Calculated properties

Crystal, Space group, Case, Functional, Formation energy in the +1 charge state with the Fermi level at the valence band maximum [eV], Formation energy in the 0 charge state with the Fermi level at the valence band maximum [eV], Formation energy in the -1 charge state with the Fermi level at the valence band maximum [eV]
Ba4Nb2O9, "P63/m, No. 176", "Tm-on-Ba substitution, 4f (1/3, 2/3, z) with z = 0.14, growth limit where the defect's ΔH_f is lowest", r²SCAN with HSE06 band edges, -2.23, 1.77, 6.40